| Crystal | Space group | Case | Method | Remark | Result |
|---|---|---|---|---|---|
| reaction CH3OH* → CH3* + OH* on Ru(10-15) precovered with 1.8 acac per nm² | - | 1.69 nm² cell, acac: acetylacetonate | harmonic transition-state theory on r2SCAN+rVV10//rev-vdW-DF2 | the same calculation in rev-vdW-DF2 missed its lab check on clean surfaces' barriers; the barrier may be too high, as the path starts above the reactants' lowest state | log10(kf/s⁻¹) at 200 °C -8.3; log10(kf/s⁻¹) at 300 °C -4.6; log10(kf/s⁻¹) at 400 °C -2.0; log₁₀(k_−1/s⁻¹), reverse step, per site with θ = 1 for each reacting adsorbate, T = 300 °C -15.8; base-10 logarithm of the reaction probability per incident gas molecule at 300 °C, if not blocked by the layer -6.8 |
| Ta2AlC | P63/mmc | Pd migration by the vacancy mechanism, on Al's site, paired with a vacancy of Al | PBEsol on r2SCAN geometries | the same calculation in r2SCAN missed its lab check; diffusion in real samples may be far faster | activation energy for diffusion including the vacancy formation energy relative to bulk aluminum 3.87 eV |
| magnesia | - | Sn_Mg center, net spin 0 μB at charge +2 and 1 μB at charge +1 | DD-r2SCAN | one charge is never the lowest (negative U); such values missed their lab check | vertical emission energy for recombination of a conduction band electron with the defect in charge state +2 0.96 eV; vertical optical ionization energy, electron to the conduction band, initial charge state +1 4.43 eV; Eem for hole capture at q = +1 (vertical, if radiative) 4.20 eV; vertical hole photoionization energy of the defect in charge state +2 7.66 eV |
| amorphous In-Ga-Zn-O (In:Ga:Zn = 1:2:1) | - | O atom (bonded to 2 Ga and 2 Zn; 4.00 Å from the defect) at an O vacancy (charge +2; the missing O was bonded to 1 In, 1 Ga and 1 Zn; nearest metals Zn at 2.5 Å, In at 2.8 Å, Ga at 2.9 Å, Ga at 3.2 Å and Zn at 3.3 Å) | LAK on r2SCAN geometries | such values missed their lab check; a learned potential made the glass | ¹⁷O quadrupolar coupling constant C_Q -1.93 MHz |